| Formula | Space group | Theory | Result |
|---|---|---|---|
| CaIr3Ge7 | R-3c | r2SCAN | electron occupation of the 5d subshell per iridium atom 8.1; normalized first moment of the occupied Ir 5d projected density of states about E_F -3.09 eV; electron occupation of the 4s subshell per germanium atom 1.5; normalized first moment of the occupied Ge 4s projected density of states about E_F -8.56 eV; electron occupation of the 4p subshell per germanium atom 2.7; normalized first moment of the occupied Ge 4p projected density of states about E_F -4.02 eV |
| monoclinic S₂SiTeY₄ | P2/m, No. 10 | r2SCAN | electron occupation of the 4d subshell per yttrium atom 2.1; electron occupation of the 3p subshell per silicon atom 3.3; normalized first moment of the occupied Si 3p projected density of states about E_F -1.95 eV; electron occupation of the 5s subshell per tellurium atom 1.6; normalized first moment of the occupied Te 5s projected density of states about E_F -12.66 eV; electron occupation of the 5p subshell per tellurium atom 4.5 |
| hexagonal Al₂AuRhTi₂ | P6̄m2, No. 187 | r2SCAN | electron occupation of the 3d subshell per titanium atom 2.9; normalized first moment of the occupied Ti 3d projected density of states about E_F -1.83 eV; electron occupation of the 4d subshell per rhodium atom 8.4; normalized first moment of the occupied Rh 4d projected density of states about E_F -2.97 eV; electron occupation of the 5d subshell per gold atom 9.5; normalized first moment of the occupied Au 5d projected density of states about E_F -5.99 eV |
| Zr2Zn2In | Cmmm | r2SCAN | electron occupation of the 4d subshell per zirconium atom 3.4; normalized first moment of the occupied Zr 4d projected density of states about E_F -1.58 eV; electron occupation of the 3d subshell per zinc atom 9.9; normalized first moment of the occupied Zn 3d projected density of states about E_F -7.25 eV; electron occupation of the 5s subshell per indium atom 1.2; normalized first moment of the occupied In 5s projected density of states about E_F -6.05 eV |
| hexagonal P₇Ru₁₂Zr₂ | P6̄, No. 174 | r2SCAN | electron occupation of the 4d subshell per zirconium atom 2.9; normalized first moment of the occupied Zr 4d projected density of states about E_F -2.69 eV; electron occupation of the 4d subshell per ruthenium atom 7.2; normalized first moment of the occupied Ru 4d projected density of states about E_F -3.01 eV; electron occupation of the 3p subshell per phosphorus atom 3.3; normalized first moment of the occupied P 3p projected density of states about E_F -5.57 eV |
| CsAlF4·2H2O | C2/c | r2SCAN | electron occupation of the 5p subshell per cesium atom 6.0; Cs 5p-band center vs. VBM (occupied states) -4.36 eV; electron occupation of the 3p subshell per aluminum atom 0.6; Al 3p-band center vs. VBM (occupied states) -3.38 eV; electron occupation of the 2p subshell per oxygen atom 5.1; O 2p-band center vs. VBM (occupied states) -3.04 eV |
| tetragonal O₅PtSrY₂ | P4/mbm, No. 127 | r2SCAN | electron occupation of the 4d subshell per yttrium atom 1.2; Y 4d-band center vs. VBM (occupied states) -3.55 eV; electron occupation of the 5d subshell per platinum atom 8.3; Pt 5d-band center vs. VBM (occupied states) -2.65 eV; electron occupation of the 2p subshell per oxygen atom 5.0; O 2p-band center vs. VBM (occupied states) -3.21 eV |
| tetragonal ordered Hf₀.₅Zr₄.₅In | P4/mmm, No. 123 | r2SCAN | electron occupation of the 5p subshell per indium atom 2.5; normalized first moment of the occupied In 5p projected density of states about E_F -2.32 eV |
| tetragonal CIrPdY₂ | P4/mmm, No. 123 | r2SCAN | electron occupation of the 2p subshell per carbon atom 3.3; normalized first moment of the occupied C 2p projected density of states about E_F -4.10 eV |
| tetragonal Bi₂FeHf₂Pt | I4̄2d, No. 122 | r2SCAN | electron occupation of the 6s subshell per bismuth atom 1.6; Bi 6s-band center vs. VBM (occupied states) -11.81 eV; electron occupation of the 6p subshell per bismuth atom 3.5; Bi 6p-band center vs. VBM (occupied states) -3.65 eV |
| triclinic Fe₂I₈KPd | P1̄, No. 2 | r²SCAN+U+rVV10 | electron occupation of the 5p subshell per iodine atom 5.4; I 5p-band center vs. VBM (occupied states) -1.96 eV |
| monoclinic NpO₆Ta | C2/m, No. 12 | r2SCAN | electron occupation of the 2p subshell per oxygen atom 4.6; O 2p-band center vs. VBM (occupied states) -2.24 eV |
| TiV5Pt2 | P-4m2 | r2SCAN | electron occupation of the 3d subshell per titanium atom 3.0; normalized first moment of the occupied Ti 3d projected density of states about E_F -2.07 eV; electron occupation of the 3d subshell per vanadium atom 3.9; normalized first moment of the occupied V 3d projected density of states about E_F -1.83 eV; electron occupation of the 5d subshell per platinum atom 8.7; normalized first moment of the occupied Pt 5d projected density of states about E_F -4.85 eV |
| monoclinic Mg₃Sr₂Zn₂ | C2/m, No. 12 | r2SCAN | electron occupation of the 3d subshell per zinc atom 10; normalized first moment of the occupied Zn 3d projected density of states about E_F -7.33 eV |
| tetragonal Cu₄Sc | I4/m, No. 87 | r2SCAN | electron occupation of the 3d subshell per scandium atom 2.1; normalized first moment of the occupied Sc 3d projected density of states about E_F -2.44 eV; electron occupation of the 3d subshell per copper atom 9.7; normalized first moment of the occupied Cu 3d projected density of states about E_F -3.21 eV |
| Rb2UB2O7 | C2/c | r2SCAN | electron occupation of the 2p subshell per boron atom 1.1; B 2p-band center vs. VBM (occupied states) -4.24 eV; electron occupation of the 2p subshell per oxygen atom 4.7; O 2p-band center vs. VBM (occupied states) -2.32 eV |
| monoclinic C₄H₈N₂O | P2₁/c, No. 14 | r²SCAN+rVV10 | electron occupation of the 2p subshell per nitrogen atom 3.5; N 2p-band center vs. VBM (occupied states) -4.91 eV |
| triclinic C₂₀H₁₆F₈I₄O₄ | P1̄, No. 2 | r²SCAN+rVV10 | electron occupation of the 2p subshell per carbon atom 2.5; C 2p-band center vs. VBM (occupied states) -5.57 eV; electron occupation of the 1s subshell per hydrogen atom 0.7; H 1s-band center vs. VBM (occupied states) -5.27 eV; electron occupation of the 2p subshell per oxygen atom 4.5; O 2p-band center vs. VBM (occupied states) -3.72 eV |
| Pb2Te3 | C2/c | r²SCAN+rVV10 | electron occupation of the 6s subshell per lead atom 1.9; Pb 6s-band center vs. VBM (occupied states) -7.87 eV; electron occupation of the 6p subshell per lead atom 1.8; electron occupation of the 5s subshell per tellurium atom 1.8; Te 5s-band center vs. VBM (occupied states) -10.95 eV; electron occupation of the 5p subshell per tellurium atom 4.3 |
| cubic AuCu₄Mg | F4̄3m, No. 216 | r2SCAN | electron occupation of the 3d subshell per copper atom 9.8; normalized first moment of the occupied Cu 3d projected density of states about E_F -3.02 eV; electron occupation of the 5d subshell per gold atom 9.8; normalized first moment of the occupied Au 5d projected density of states about E_F -4.89 eV |
| orthorhombic C₉H₆O | P2₁2₁2₁, No. 19 | r²SCAN+rVV10 | electron occupation of the 2p subshell per carbon atom 2.8; C 2p-band center vs. VBM (occupied states) -4.43 eV; electron occupation of the 1s subshell per hydrogen atom 0.7; H 1s-band center vs. VBM (occupied states) -6.01 eV; electron occupation of the 2p subshell per oxygen atom 4.6; O 2p-band center vs. VBM (occupied states) -3.45 eV |
| orthorhombic AsPdSc | Pnma, No. 62 | r2SCAN | electron occupation of the 4p subshell per arsenic atom 4.0; normalized first moment of the occupied As 4p projected density of states about E_F -4.18 eV |
| monoclinic SbSe₂SnTe | P2₁/m, No. 11 | r²SCAN+rVV10 | electron occupation of the 5s subshell per tin atom 1.6; normalized first moment of the occupied Sn 5s projected density of states about E_F -6.55 eV; electron occupation of the 5p subshell per tin atom 2.0; electron occupation of the 5s subshell per antimony atom 1.9; normalized first moment of the occupied Sb 5s projected density of states about E_F -8.90 eV; electron occupation of the 5p subshell per antimony atom 2.6 |
| Ba2CeThP4 | P2/m | r²SCAN+rVV10 | electron occupation of the 5p subshell per barium atom 6.0; Ba 5p-band center vs. VBM (occupied states) -12.54 eV; electron occupation of the 5d subshell per cerium atom 2.2; electron occupation of the 4f subshell per cerium atom 1.0; Ce 4f-band center vs. VBM (occupied states) -0.48 eV; electron occupation of the 6d subshell per thorium atom 2.5 |
| monoclinic C₃H₈ClNO₄ | P2₁/c, No. 14 | r²SCAN+rVV10 | electron occupation of the 2p subshell per nitrogen atom 4.0; N 2p-band center vs. VBM (occupied states) -6.80 eV; electron occupation of the 3p subshell per chlorine atom 1.4; Cl 3p-band center vs. VBM (occupied states) -7.07 eV |
| orthorhombic Ce₂Ni₂Sn | Immm, No. 71 | r2SCAN | electron occupation of the 5s subshell per tin atom 1.3; normalized first moment of the occupied Sn 5s projected density of states about E_F -7.76 eV; electron occupation of the 5p subshell per tin atom 2.9; normalized first moment of the occupied Sn 5p projected density of states about E_F -2.47 eV |
| cubic GaMo₄S₄Se₄ | F4̄3m, No. 216 | r2SCAN | electron occupation of the 4s subshell per gallium atom 1.0; Ga 4s-band center vs. VBM (occupied states) -7.91 eV; electron occupation of the 4p subshell per gallium atom 1.8; electron occupation of the 4d subshell per molybdenum atom 5.1; Mo 4d-band center vs. VBM (occupied states) -2.71 eV; electron occupation of the 4p subshell per selenium atom 4.5 |
| Zr3Ni2IrZn3 | P-62m | r2SCAN | electron occupation of the 4d subshell per zirconium atom 3.3; normalized first moment of the occupied Zr 4d projected density of states about E_F -2.30 eV; electron occupation of the 3d subshell per nickel atom 8.8; normalized first moment of the occupied Ni 3d projected density of states about E_F -2.25 eV; electron occupation of the 5d subshell per iridium atom 8.3; normalized first moment of the occupied Ir 5d projected density of states about E_F -2.89 eV |
| rhombohedral CoFe₄Ge₂ | R3̄m, No. 166 | r2SCAN | electron occupation of the 3d subshell per iron atom 6.8; normalized first moment of the occupied Fe 3d projected density of states about E_F -2.66 eV; electron occupation of the 3d subshell per cobalt atom 8.0; normalized first moment of the occupied Co 3d projected density of states about E_F -2.10 eV; electron occupation of the 4s subshell per germanium atom 1.5; normalized first moment of the occupied Ge 4s projected density of states about E_F -9.81 eV |
| BaRh2Ga3 | Cmcm | r2SCAN | electron occupation of the 4p subshell per gallium atom 2.2; normalized first moment of the occupied Ga 4p projected density of states about E_F -3.14 eV |
| tetragonal B₁₂BaGd | P4/mmm, No. 123 | r2SCAN | electron occupation of the 2p subshell per boron atom 2.5; normalized first moment of the occupied B 2p projected density of states about E_F -5.42 eV |
| orthorhombic B₆ReTm₂ | Pbam, No. 55 | r2SCAN | electron occupation of the 5d subshell per thulium atom 2.1; normalized first moment of the occupied Tm 5d projected density of states about E_F -3.61 eV; electron occupation of the 5d subshell per rhenium atom 5.7; normalized first moment of the occupied Re 5d projected density of states about E_F -2.61 eV; electron occupation of the 2p subshell per boron atom 2.5; normalized first moment of the occupied B 2p projected density of states about E_F -4.01 eV |